1. (10-11) AgGeLi2 surface (R-3m, No. 166), d_slab = 7.7 Å: rev-vdW-DF2 density of states at the Fermi level 0.261 states/eV per atom
2. TaNbAsP (Imm2): GGA-PBE a 3.389 Å, b 3.417 Å, length of lattice vector c 11.61 Å, mass per unit volume 9.380 g/cm^3, average nearest-neighbor distance ⟨d_NN⟩ 2.563 Å, smallest interatomic separation 2.533 Å
3. (10-10) wurtzite aluminum nitride surface, d_slab = 5.4 Å: DFT-LDA ionization potential 5.99 eV; vs expt.: AlN (P63mc): ionisation energy = 9.5 eV (air-exposed epitaxial film, unchanged after sputter and anneal, synchrotron ARUPS)
4. (001) cubic scandium nitride surface, d_slab = 4.5 Å: optB88-vdW (remark: doubtful: it includes the strain energy of another functional's geometry) E_surf 1.53 J/m^2
5. ordered MgS0.5Se0.5 (Cm, No. 8), neutral Se antisite on the S site (SeS) (site 1 of 3), relative to the pure elements, supercell of 36 atoms: GGA-PBEsol ΔE_f 0.41 eV
6. Al2SeS (P-6m2), neutral Se-on-S antisite, 32-atom cell, from the pure elements: rev-vdW-DF2 ΔE_f 0.52 eV
7. ordered Ge0.25Si0.75 (P3m1, No. 156), P substitutional on Si (PSi) (site 6 of 9), doped with 11.1% phosphorus: HSE computed energy separation between the highest filled and lowest empty states 0.000 eV
8. alpha-CsSnI3 (Pm-3m): PET-OMAD-S (machine-learned potential) enthalpy of formation -1.08 eV atom⁻¹
9. ordered In0.6Al0.4P (Imm2, No. 44): DFT-LDA directionally averaged hole effective mass (harmonic mean) 0.384 m₀
10. L12 Fe3Pt (Pm-3m, No. 221), Pb substitutional on Pt (PbPt), doped with 12.5% lead: TPSS DOS within ~0.4 eV of E_F 1.055 states/eV per atom, DOS spin polarization near E_F -45.96 %, cell spin magnetic moment 65.03 μ_B, largest local spin magnetic moment μ_spin 2.628 μ_B
11. MoN2Zr (P-6m2, No. 187): PET-OMAD-S (machine-learned potential) (remark: without LO-TO splitting) top zone-centre optical mode 619 1/cm
12. (110) AgAlCo surface (I4mm, No. 107), d_slab = 8.2 Å: GGA-PBE (remark: doubtful: it includes the strain energy of another functional's geometry) E_surf 1.58 J/m^2
13. (100) AlAs3In2 surface (Imm2, No. 44), d_slab = 4.2 Å: GGA-PBEsol E_surf 0.53 J/m^2
14. 4H-tin diselenide (P63mc, No. 186): PBE+D3(BJ) a 3.832 Å, length of lattice vector c 12.00 Å, mass per unit volume 6.018 g/cm^3, average nearest-neighbor distance ⟨d_NN⟩ 2.727 Å, mean interlayer distance 6.002 Å; vs expt.: SnSe2 (trigonal, P-3m1): density = 6.01 g/cm³
15. (110) CrN2Nb2W surface (P4mm, No. 99), d_slab = 8.7 Å: GGA-PBE (remark: doubtful) DOS within ~0.2 eV of E_F 0.470 states/eV per atom
16. (11-20) BGaNSb surface (P3m1, No. 156), d_slab = 8.6 Å: GGA-PBE (remark: doubtful) electron work function 4.18 eV